First-principles data

compound  space group  method  result
RbBC₄N₄  No. 88  r2SCAN with the gap of HSE06, with independent particles  highest principal refractive index n_max (λ → ∞) 1.55; E0 (Wemple-DiDomenico model) 11.3 eV
Al₂(CN₂)₃(011̄2) surface  No. 167  DFT (r2SCAN)  ionisation energy 6.83 eV
MnTe2O5  P42/nbc  r2SCAN+U  max. atomic moment 4.38 Bohr magnetons; magnetisation μ0M 0.00 T; min(E_non-FM) − EFM -4 meV per magnetic atom
Al3CrO6  R3  DFT (r2SCAN)  incompressibility 251 GPa